Computed values

orthorhombic Pt<sub>2</sub>CoPdNi<sub>4</sub>Si<sub>4</sub> (Pmm2, #25)
functional: HSEsol
remark: doubtful: it includes the strain energy of another functional's geometry
energy relative to the I4mm order: -11.52 meV/atom